First-principles data

GaInPAs (11-20) surface (No. 160), 8.3 Å film; DFT-PBE; electron affinity 3.92 eV
ordered Zr<sub>0.5</sub>Ti<sub>0.5</sub>O<sub>2</sub> (100) surface (No. 119), 5.9 Å film; DFT-PBEsol; electron affinity 4.13 eV
ordered Sn<sub>0.5</sub>Ge<sub>0.5</sub>O<sub>2</sub> (110) surface (No. 109), 4.7 Å film; DFT-PBE; electron affinity 6.19 eV
ordered Sc<sub>0.5</sub>Al<sub>0.5</sub>N, thin (11-20)-oriented layer, about 8 Å thick ({110} on the underlying cubic axes), with In for the outermost Al; LAK; electron affinity 3.30 eV
tantalum pentoxide (010) surface (No. 59), 19.7 Å film; optB86b-vdW; electron affinity 4.77 eV [lab value: Ta2O5 (phase not stated): electron affinity = 3.3 eV]
gallium(II) sulfide, isolated sheet; DFT (LDA); electron affinity 4.08 eV
β-Ge3N4 (P63/m), (0001) surface, 4.6 Å film; DFT (LDA); electron affinity 5.79 eV
ordered Hf<sub>0.5</sub>Zr<sub>0.5</sub>O<sub>2</sub> (100) surface (No. 119), 8.0 Å film; DFT-PBE; electron affinity 2.88 eV
orthorhombic tantalum(V) nitride (001) surface, 10.2 Å film; optB88-vdW; electron affinity 3.68 eV
NaCl-type cesium fluoride (110) surface, 10.5 Å film; DFT (LDA); electron affinity 1.08 eV
Al<sub>2</sub>GaP<sub>3</sub> (010) surface (No. 9), 11.7 Å film; PBE+D3(BJ); electron affinity 4.40 eV
GaInSSe (No. 160), isolated sheet, 3 layers; DFT-PBE (remark: doubtful); electron affinity 5.38 eV